Simulation summary

compound & system & method & remark & result \\
\hline
SiO$_2$(101) (α-cristobalite, 4.9 single silanols/nm²) & reaction O-H* + BCl3 + H2O → O-BCl2* + HCl + H2O (first ligand exchange), 1.63 nm² cell & r2SCAN+rVV10 & - & highest occupied orbital energy E$_{HOMO}$ of the unreacted slab (vacuum level at zero) -8.31 eV; vacuum-aligned lowest empty level of the slab before the surface reaction -1.59 eV; vacuum-aligned highest occupied eigenvalue of the slab in the final state without any gas-phase product -8.30 eV; E$_{LUMO}$ − E$_{vac}$ of the slab after reaction, with any gaseous byproduct removed -1.67 eV \\
Si(100) p(2×2) with buckled dimers and no adsorbates & reaction Si(OEt)4 → Si(OEt)3* + OEt* (dissociative adsorption), 1.18 nm² cell & r2SCAN+rVV10 & its k-points omit Γ, so the gap may be too wide & highest occupied orbital energy E$_{HOMO}$ of the unreacted slab (vacuum level at zero) -5.35 eV; vacuum-aligned lowest empty level of the slab before the surface reaction -4.91 eV \\
NH$_2$/NH-terminated β-Si$_3$N$_4$(0001) (6.0 and 6.0 nm⁻², respectively) & reaction N-Zr(NH2)(NMe2)2* + NH3 → N-Zr(NH2)2(NMe2)* + HNMe2 (co-reactant's ligand exchange; following N-H* + Zr(NMe2)4 → N-Zr(NMe2)3* + HNMe2 and then N-Zr(NMe2)3* + NH3 → N-Zr(NH2)(NMe2)2* + HNMe2; the grafted Zr is bonded to one NH and one NH2 of the surface), 1.50 nm² cell & r2SCAN+rVV10 & - & vacuum-aligned highest occupied eigenvalue of the slab in the final state without any gas-phase product -4.35 eV; E$_{LUMO}$ − E$_{vac}$ of the slab after reaction, with any gaseous byproduct removed -0.76 eV; reaction-induced change in the cell's outward surface dipole, with any gaseous byproduct removed, relative to the surface before the step 0.38 e Å \\
Si$_{0.5}$Ge$_{0.5}$(100)-2×1 with one H saturating the dangling bond of each dimer atom & etch step (*Ge)(*Si)(*SiH)GeH + HF(g) → (*Ge)(*SiH)GeHF + *SiH (HF breaking the Ge-Si back bond), at the Ge that starts bonded to H at 1.54, Si at 2.40, Si at 2.46 and Ge at 2.44 Å, whose 2.40 Å bond breaks, 1.22 nm² cell & r2SCAN+rVV10 & its k-points omit Γ, so the gap may be too wide; one random arrangement of the alloy & slab valence band maximum (VBM) including surface states, relative to vacuum, before reaction -5.06 eV; LUMO level of the slab before the etch step (E$_{vac}$ = 0) -3.38 eV \\